Calculations on an O atom (bonded to 2 Ga and 1 Zn; 3.48 Å from the defect) at an O vacancy holding one H (charge +1; as H on metal; the missing O was bonded to 1 Ga and 3 Zn; nearest metals Zn at 1.7 Å, Zn at 2.1 Å, Ga at 2.7 Å, Zn at 2.7 Å and Ga at 3.5 Å) in In-Ga-Zn oxide (amorphous, 1:3:6 metal atomic ratio) with LAK on r²SCAN geometries (remark: such values missed their lab check; a learned potential made the glass; the sign means little, as η is near 1) yield an electric quadrupole coupling constant C_Q of the O-17 nucleus of 4.06 MHz.

With DFT (r2SCAN), we obtain for an O atom (bonded to 1 In and 3 Ga; 3.63 Å from the defect) at an O vacancy holding two H (charge 0; as two H on metals; the missing O was bonded to 2 In and 2 Ga; nearest metals Ga at 1.6 Å, Ga at 1.9 Å, In at 2.9 Å, In at 3.4 Å and In at 3.5 Å) in In-Ga-Zn oxide (amorphous, 3:2:1 metal atomic ratio) (remark: such values missed their lab check; a learned potential made the glass; includes a lasting rearrangement of the glass) an electric quadrupole coupling constant C_Q of the O-17 nucleus of 1.91 MHz and a quadrupolar asymmetry parameter η$_{Q}$ of 0.78.

With HSE06 on r²SCAN geometries, we obtain for an O atom (bonded to 3 In; 3.47 Å from the defect) at an O vacancy (charge +2; the missing O was bonded to 4 In; nearest metals In at 2.1 Å, In at 2.2 Å, In at 2.4 Å, In at 2.7 Å and In at 3.2 Å) in amorphous oxide of In and Ga in the atomic ratio 2:1 (remark: such values missed their lab check; a learned potential made the glass) an electric quadrupole coupling constant C_Q of the O-17 nucleus of 4.71 MHz.

With LAK on r²SCAN geometries, we obtain for an O atom (bonded to 4 In; 3.09 Å from the defect) at interstitial H (charge -1; as a hydroxyl; nearest metals In at 2.5 Å, In at 2.6 Å, In at 2.6 Å, In at 2.8 Å and In at 2.9 Å) in amorphous In-Zn oxide (In:Zn = 5:1) (remark: such values missed their lab check; a learned potential made the glass; it may ionize in a larger cell; metals trap two of the electrons, and in HSE06 such forms are almost never as stable as charge +1) an electric quadrupole coupling constant C_Q of the O-17 nucleus of 2.80 MHz.

Calculations on an O atom (bonded to 1 Ga and 3 Zn; 3.15 Å from the defect) at interstitial H (charge +1; as a hydroxyl; nearest metals Zn at 2.4 Å, Zn at 2.5 Å, Zn at 2.5 Å, Zn at 2.6 Å and Zn at 2.8 Å) in amorphous oxide of Ga and Zn in the atomic ratio 1:5 with HSE06 on r²SCAN geometries (remark: such values missed their lab check; a learned potential made the glass; includes a lasting rearrangement of the glass) yield an electric quadrupole coupling constant C_Q of the O-17 nucleus of 3.87 MHz.

Calculations on an O atom (bonded to 1 Ga and 3 Zn; 3.41 Å from the defect) at an O vacancy (charge 0; the missing O was bonded to 2 Ga and 1 Zn; nearest metals Zn at 1.5 Å, Ga at 1.9 Å, Ga at 2.4 Å, Ga at 2.9 Å and Zn at 3.2 Å) in amorphous oxide of Ga and Zn in the atomic ratio 1:2 with LAK on r²SCAN geometries (remark: such values missed their lab check; a learned potential made the glass; includes a lasting rearrangement of the glass) yield an electric quadrupole coupling constant C_Q of the O-17 nucleus of 3.42 MHz.

Calculations on an O atom (bonded to 3 In; 3.02 Å from the defect) at an O vacancy holding one H (charge +1; as H on metal; the missing O was bonded to 4 In; nearest metals In at 2.0 Å, In at 2.1 Å, In at 2.2 Å, In at 2.9 Å and In at 3.5 Å) in amorphous In2O3 with DFT (r2SCAN) (remark: such values missed their lab check; a learned potential made the glass) yield an electric quadrupole coupling constant C_Q of the O-17 nucleus of 5.64 MHz and a quadrupolar asymmetry parameter η$_{Q}$ of 0.10.

Calculations on an O atom (bonded to 3 In and 1 Ga at 1.94 to 2.29 Å) in amorphous oxide of In and Ga in the atomic ratio 3:1 (defect-free, melt-quenched sample 6) with DFT (r2SCAN) (remark: such values missed their lab check; a learned potential made the glass) yield an electric quadrupole coupling constant C_Q of the O-17 nucleus of -1.63 MHz and a quadrupolar asymmetry parameter η$_{Q}$ of 0.61.